Computed values

## PbAg$_{2}$S$_{2}$ (space group I4$_{1}$/amd)
r2SCAN results
E$_{form}$: -0.3 eV atom⁻¹